Crystal & Case & Method & Remark & Result \\
\hline
amorphous phase of InGaZnO4 (270 K/ps quench) & Ga atom (neighbours O at 1.81, 1.87, 1.89 and 1.90 Å; nearest metal Ga at 2.97 Å; 2.11 Å from the defect) at an O vacancy (charge +2; the missing O was bonded to 2 In and 1 Ga; nearest metals Ga at 2.1 Å, In at 2.4 Å, In at 2.8 Å, Ga at 3.5 Å and In at 3.8 Å) & r2SCAN ΔSCF & not checked against measurements; a learned potential made the glass; includes a lasting rearrangement of the glass; without the cell's charged background, about 0.2 eV higher per unit of positive charge & core-level Ga 2p binding-energy shift (relative to its element's mean in the defect-free film) 0.63 eV \\
Zr(NMe2)4 adsorbed on amorphous SiO2 with 4.1 OH per nm² & coverage 0.69 per nm², intact & HSE06-D3//r2SCAN+rVV10 & the same calculation in r2SCAN+rVV10 missed its lab check; one small patch, and a learned potential made the glass; the surface is metastable, as it has a lower form; at best metastable, as a reacted form is lower in r2SCAN+rVV10 & adsorption energy (negative if bound) -1.12 eV \\
fluorine-functionalized amorphous HfO2 at a coverage of 6.7 F/nm² & reaction SiMe3(NMe2) → SiMe3* + NMe2* (SiMe3(NMe2) = (dimethylamino)trimethylsilane), 1.19 nm² cell, gas at 10 Pa & transition-state theory on r2SCAN+rVV10 & this method missed its lab check on sticking probabilities; a lower path may exist; one patch of a glass that a learned potential made; the product can fall back, so it assumes a further step that takes 1 s; the slab has a lower form; with estimated vibrations & log10 of the net rate per site in s⁻¹, ignoring competing reactions (150 °C) -4.8; log10 of the net rate per site in s⁻¹, ignoring competing reactions (250 °C) -4.6; log10 of the net rate per site in s⁻¹, ignoring competing reactions (350 °C) -6.4; log10 of the net rate per site in s⁻¹, ignoring competing reactions (450 °C) -7.7 \\